Computed values

crystal, method, remark, energy of reaction with all species adsorbed separately [eV]
the reaction SiH3SiH2SiH2* → SiH2SiH2* + SiH3* on Ni/Si-terminated NiSi(010) (axes b < a < c), RPBE//rev-vdW-DF2, not checked against measurements; an adsorbate has partly split; a pose with a barely broken bond is lower, -0.39
"cleavage of hydrogen from surface-bound CH2CH, with CH2C and H both staying adsorbed, on NiAl(100) terminated by aluminum", r2SCAN+rVV10//rev-vdW-DF2, not checked against measurements, 0.21